Computed values

formula & functional & remark & minimum adsorbate–surface Al–Co distance [Å] & shortest Al-Al bond length at the adsorbate/surface interface [Å] & minimum adsorbate–surface H–Co distance [Å] & longest intra-adsorbate Al-H bond length [Å] & d(Al–I) in the adsorbate [Å] \\
\hline
AlH2I on Al/Co-terminated CoAl(110) & rev-vdW-DF2 & some starts fell apart, so it may be short-lived & 2.32 & 2.79 & 1.53 & 2.03 & 2.47 \\